compound	space group	system	functional	remark	result	expt.
Co7Ga	Fm-3m, no. 225	-	hybrid DFT (HSE06)	-	calculated band gap 0.0 eV	-
CoCu5	P4/mmm	+2.25% uniaxial strain along [001]	PBEsol+DMFT	-	calculated band gap 0.0 eV	-
Ti2NP	P63/mmc, no. 194	-	hybrid DFT (HSE06)	-	calculated band gap 0.0 eV	-
Ba2AuAl2	R-3m, no. 166	-	optB88-vdW	doubtful	DOS near E_F (about ±0.2 eV) 0.783 states/eV per atom	-
Ir2PtNiAl2	P4mm, no. 99	-	PET-OMat-S (machine-learned potential)	without LO-TO splitting	highest optical phonon frequency at Γ 387 1/cm	-
Sc3RuAg2	P4/mmm, no. 123	+2% uniaxial strain along [001]	vdW-DF3-opt2	-	DOS near E_F (about ±0.2 eV) 0.742 states/eV per atom; strain energy per atom 1.905 meV/atom; uniaxial stress σ (positive in tension) 1.350 GPa	-
Ca2Si3O8	C2/m	-	DFT (LDA)	doubtful: it includes the strain energy of another functional's geometry	formation energy from the elements -3.3 eV/atom	-
InGa3As2SbP	Pm	-	PET-MAD-S 1.6 (machine-learned potential)	-	formation energy from the elements -0.3 eV/atom	-
PbSi4C3Ge2	Cm, no. 8	-	DFT (r2SCAN)	-	volume 15 A^3/atom	-
CaIrO3-type magnesium metagermanate	-	+0.5% biaxial strain in the (100) plane	DFT (r2SCAN)	-	cell length a 2.806 Å; b-axis lattice constant 9.388 Å; c-axis lattice parameter 6.965 Å; theoretical density 5.245 g/cc; average nearest-neighbour interatomic distance 1.933 Å; distance from oxygen to the closest atom in its first coordination shell 1.908 Å	unstrained MgGeO3 (ilmenite, R-3): density 4.97 g/cm³
titanite-type CaGe2O5	C2/c, no. 15	-1% uniaxial strain along [010]	RS-DDH	-	calculated minimum direct band gap 5.741 eV	-
Cu2Ni3Sn2	R-3m, no. 166	-	MACE-MPA-0 (machine-learned potential)	-	shear modulus (VRH average) 25.28 GPa; aggregate Young's modulus Y (VRH) 70.54 GPa; c11 203.4 GPa; c12 130.4 GPa; c13 42.72 GPa; c33 188.9 GPa	-